Computed values

Q: What does DFT (r2SCAN) give for TiGeSi (Fdd2, no. 43)?
A: The density is 5.524 g/cm³, the mean distance to the nearest neighbour is 2.576 Å, the lattice constant a is 4.908 Å, the lattice constant b is 8.632 Å, the lattice constant c is 8.433 Å and the mean distance from the Ti site to its 10 nearest neighbours is 2.727 Å.

Task: estimate the DFT (r2SCAN) result for Ga2CS (I-42d, no. 122).
Answer: density 4.830 g/cm³

Task: estimate the DFT (r2SCAN) result for RbCuS (P6_3/mmc, no. 194).
Answer: density 4.305 g/cm³, mean distance to the nearest neighbour 2.676 Å, lattice constant a 3.986 Å, lattice constant c 10.15 Å and mean distance from the Rb site to its 12 nearest neighbours 3.426 Å

Q: What does DFT (r2SCAN) give for SrMgPd2Ga (I-4m2, no. 119)?
A: The density is 6.279 g/cm³ and the mean distance to the nearest neighbour is 2.747 Å.

Q: What does DFT (r2SCAN) give for La3YPSbBi2 (Pm, no. 6)?
A: The density is 6.814 g/cm³, the mean distance to the nearest neighbour is 3.121 Å, the lattice constant a is 7.851 Å, the lattice constant b is 4.506 Å, the lattice constant c is 7.870 Å and the β of the conventional cell is 109.6 °.

Q: What does DFT (PBEsol) give for Pt4ZnCuAl2 (Cmmm, no. 65)?
A: The density is 14.46 g/cm³, the mean distance to the nearest neighbour is 2.646 Å, the lattice constant a is 5.630 Å, the lattice constant b is 6.975 Å, the lattice constant c is 5.634 Å and the mean distance from the Pt site to its 12 nearest neighbours is 2.703 Å.

Q: What does r2SCAN+rVV10 give for Re2Se3Te (P-6m2, no. 187)?
A: The density is 9.289 g/cm³, the mean distance to the nearest neighbour is 2.555 Å, the lattice constant a is 3.436 Å, the lattice constant c is 25.77 Å and the mean distance from the Re site to its 6 nearest neighbours is 2.555 Å.

Task: estimate the DFT (r2SCAN) result for Ru2N (P6_3/mmc, no. 194).
Answer: density 10.89 g/cm³, mean distance to the nearest neighbour 2.109 Å, lattice constant a 2.743 Å, lattice constant c 10.12 Å and mean distance from the Ru site to its 3 nearest neighbours 2.109 Å

Q: What does DFT (PBEsol) give for Zr2AuGa (I4/mmm)?
A: The density is 10.04 g/cm³, the mean distance to the nearest neighbour is 2.948 Å, the lattice constant a is 4.278 Å, the lattice constant c is 8.112 Å and the mean distance from the Ga site to its 12 nearest neighbours is 2.974 Å.

Task: estimate the DFT (r2SCAN) result for Pd5Pb7 (I4mm).
Answer: density 11.79 g/cm³, mean distance to the nearest neighbour 2.811 Å, lattice constant a 9.126 Å, lattice constant c 6.705 Å and mean distance from the Pb site to its first shell of neighbours 3.021 Å

Task: estimate the DFT (PBEsol) result for ScY2AlN4 (P2/m, no. 10).
Answer: density 5.255 g/cm³, mean distance to the nearest neighbour 2.246 Å, lattice constant a 5.619 Å, lattice constant b 3.240 Å, lattice constant c 5.659 Å and β of the conventional cell 110.3 °

Task: estimate the DFT (r2SCAN) result for AlAs (-3% [110] uniaxial strain).
Answer: density 3.759 g/cm³, mean distance to the nearest neighbour 2.436 Å, shortest distance from As to its first shell of neighbours 2.436 Å, longest distance from As to its first shell of neighbours 2.456 Å and mean transverse strain 0.709 %
Experiment gives unstrained AlAs (F-43m) a density of 3.729 g/cm³ (300 K).

Task: estimate the DFT (r2SCAN) result for Sr3InO (Pm-3m, no. 221) (ε_biax = +2% in the (001) plane).
Answer: density 4.603 g/cm³, mean distance to the nearest neighbour 2.802 Å, shortest distance from Sr to its first shell of neighbours 2.523 Å, longest distance from Sr to its first shell of neighbours 2.653 Å and strain normal to the (001) plane -2.988 %

Q: What does DFT (r2SCAN) give for Nb4Co (I4/m, no. 87)?
A: The density is 8.672 g/cm³, the mean distance to the nearest neighbour is 2.745 Å, the lattice constant a is 7.089 Å, the lattice constant c is 3.281 Å and the mean distance from the Co site to its 8 nearest neighbours is 2.745 Å.

Q: What does DFT (PBEsol) give for Sn2SeS (I41/amd)?
A: The density is 5.781 g/cm³, the mean distance to the nearest neighbour is 2.868 Å, the lattice constant a is 5.854 Å, the lattice constant c is 11.69 Å and the mean distance from the Sn site to its 10 nearest neighbours is 3.389 Å.

Task: estimate the hybrid DFT (HSE06) result for In4AlSb5 (R3m).
Answer: density 5.368 g/cm³, mean distance to the nearest neighbour 2.781 Å, lattice constant a 4.577 Å, lattice constant c 56.02 Å and mean distance from the Sb site to its 4 nearest neighbours 2.803 Å

Task: estimate the DFT (r2SCAN) result for Hg2Ag3 (C2/m, no. 12).
Answer: density 12.59 g/cm³, mean distance to the nearest neighbour 2.928 Å, lattice constant a 9.445 Å, lattice constant b 4.166 Å, lattice constant c 6.762 Å and β of the conventional cell 134.1 °
Experiment gives Hg2Ag3 (paraschachnerite, Cmcm) a density of 12.98 g/cm³ (X-ray density from cell).

Q: What does DFT (r2SCAN) give for In4BP4Bi (Imm2)?
A: The density is 5.427 g/cm³, the mean distance to the nearest neighbour is 2.465 Å, the lattice constant a is 3.985 Å, the lattice constant b is 4.060 Å, the lattice constant c is 30.37 Å and the mean distance from the B site to its 4 nearest neighbours is 2.218 Å.

Q: What does DFT (r2SCAN) give for LiAlSiO4 (I-4, no. 82)?
A: The density is 2.603 g/cm³, the mean distance to the nearest neighbour is 1.708 Å, the lattice constant a is 4.596 Å, the lattice constant c is 7.608 Å and the mean distance from the Li site to its 4 nearest neighbours is 2.059 Å.
As measured, LiAlSiO4 (α-eucryptite) has a density of 2.67 g/cm³.

Q: What does DFT (PBEsol) give for KAg2Sb (Fm-3m)?
A: The density is 6.945 g/cm³, the mean distance to the nearest neighbour is 3.081 Å, the lattice constant a is 7.115 Å and the mean distance from the Ag site to its 8 nearest neighbours is 3.081 Å.

Q: What does DFT (PBEsol) give for K2NiBr5 (I4mm, no. 107)?
A: The density is 3.637 g/cm³, the mean distance to the nearest neighbour is 2.629 Å, the lattice constant a is 7.409 Å, the lattice constant c is 8.922 Å and the mean distance from the K site to its 10 nearest neighbours is 3.509 Å.

Q: What does DFT (r2SCAN) give for Ca2N2F (C2/c, no. 15)?
A: The density is 2.859 g/cm³, the mean distance to the nearest neighbour is 1.908 Å, the lattice constant a is 12.49 Å, the lattice constant b is 4.069 Å, the lattice constant c is 6.131 Å and the β of the conventional cell is 108.5 °.

Task: estimate the DFT (r2SCAN) result for Ba6ZrSe2S6 (Fm-3m, no. 225).
Answer: density 4.079 g/cm³, mean distance to the nearest neighbour 2.933 Å, lattice constant a 12.72 Å, mean distance from S to its nearest neighbour 2.650 Å and mean distance from Se to its nearest neighbour 3.181 Å

Task: estimate the DFT (r2SCAN) result for Ge4SSe2Te (P2/m, no. 10).
Answer: density 5.559 g/cm³, mean distance to the nearest neighbour 2.802 Å, lattice constant a 6.928 Å, lattice constant b 4.006 Å, lattice constant c 6.941 Å and β of the conventional cell 109.5 °